Computed values

Calculations on the aqueous H$_3$PO$_4$ etch step on SiN_x (cage cluster Si$_4$(NH)$_6$, Si-N bond broken at corner SiF-NH, other corners H-passivated) (with 3 extra explicit water molecules and 1 M etchant, via an associative route) with ωB97M-V/SMD//B3LYP-D4 (remark: this method missed its lab check) yield a reactant-complex free energy at 25 °C, referenced to the free reactants of 2.5 kJ/mol, an activation free energy from the separated reactants to the first transition state (Si–O bond formation) at 25 °C of 24.9 kJ/mol, a ΔG(INT1, adduct) at 25 °C relative to separated reactants of -19.5 kJ/mol, a G(INT2, adduct) − G(separated reactants) at 25 °C of -25.5 kJ/mol and a ΔG of the product complex vs. separated reactants (25 °C) of -126.4 kJ/mol.
With PBEsol on rescaled r²SCAN geometries, we obtain for interstitial O in Ni$_2$Al$_3$ (#164) (in equilibrium with O$_2$ at 1 bar, compound phases excluded) (remark: not checked against measurements; beyond the dilute limit, so only a formal value) a common logarithm of the equilibrium O-to-host atom ratio in solid solution at 100 °C of 29.7, a common logarithm of the equilibrium O-to-host atom ratio in solid solution at 400 °C of 14.7 and a common logarithm of the equilibrium O-to-host atom ratio in solid solution at 800 °C of 7.8.
Calculations on Rh on the Ga site in IGZO (#10) (Ga and Zn ordered in rows, charge +1, spin 1/2, about Cs symmetry, nucleus: Rh with 5 O at 1.86 to 2.05 Å, part of the defect and with the most spin) with DFT-HSE06 (remark: transition-metal guests' couplings missed their lab check; the orbital term is left out, and may be large) yield a principal ¹⁰³Rh hyperfine value (smallest in size) of 17.4 MHz, a principal ¹⁰³Rh hyperfine value (middle in size) of 30.2 MHz, a principal ¹⁰³Rh hyperfine value (largest in size) of 97.9 MHz and a core-polarization part of the isotropic ¹⁰³Rh hyperfine coupling of 13.8 MHz.
Calculations on AlF on Rh(111) with rev-vdW-DF2 (remark: this method missed its lab check) yield an adsorption energy, with more negative values meaning stronger binding of -3.17 eV and a ΔE$_f$ (vs. Al(s), HF(g), H$_2$(g)) of -3.12 eV.
Calculations on the reaction 2 Ir(C2H4)2Cp(g) + 9 AlH3(N(CH3)3)(g) → Ir2Al9(s) + 2 CpH(g) + 9 N(CH3)3(g) + 4 C2H4(g) + 25/2 H2(g) with r²SCAN+rVV10//rev-vdW-DF2 (remark: this method missed its lab check, putting depositions too far uphill) yield an electronic energy of reaction of -5.45 eV, a reaction Gibbs energy at 200 °C with all gaseous species at partial pressures of 1 bar of -16.01 eV, a reaction Gibbs energy at 300 °C with all gaseous species at partial pressures of 1 bar of -18.07 eV and a reaction Gibbs energy at 400 °C with all gaseous species at partial pressures of 1 bar of -20.14 eV.
Calculations on the perfect 60° dislocation in GaSb (F-43m) (Burgers vector 1/2⟨110⟩, line along ⟨110⟩, glide plane (111), core structure: glide set, with a 5/7 ring and a single period, dipole array with cores 21 Å apart) with DFT-r2SCAN (remark: not checked against measurements) yield a minimum Ga-Sb bond length in the Sb core of 2.58 Å, a length of the most extended gallium–antimony bond at the antimony core of 2.86 Å and a homonuclear Sb-Sb bond length, Sb core of 2.86 Å.
Calculations on the wurtzite polymorph of AlN (stress-free, single domain) with DFT-r2SCAN yield a piezoelectric constant e$_{33}$ of 1.46 C m⁻², a piezoelectric constant e$_{31}$ of -0.58 C m⁻², a piezoelectric constant e$_{15}$ of -0.30 C m⁻² and a thin-film piezoelectric stress constant e31,f (clamped) of -0.98 C m⁻².
Calculations on the recoil ejection of F from the surface of H-passivated Si(100)-2×1 (one H on every dimer atom) after H-to-F exchange at an areal density of 6.8 nm⁻² (T = 0 K, cell area A = 1.18 nm², outward recoil ⊥ surface, outermost F bound to 1 surface Si) with r²SCAN molecular dynamics (remark: this method missed its lab check on differences between elements' cohesive energies; from the kinematics of one elastic head-on hit from behind, so not a sputtering threshold) yield a minimum He projectile energy E$_{min}$ for the threshold recoil of 11.8 eV, a minimum Ne projectile energy E$_{min}$ for the threshold recoil of 6.79 eV, a minimum Ar projectile energy E$_{min}$ for the threshold recoil of 7.76 eV, a minimum Kr projectile energy E$_{min}$ for the threshold recoil of 11.3 eV, a minimum Xe projectile energy E$_{min}$ for the threshold recoil of 15.4 eV and a threshold electron energy for knock-on ejection of 55.7 keV.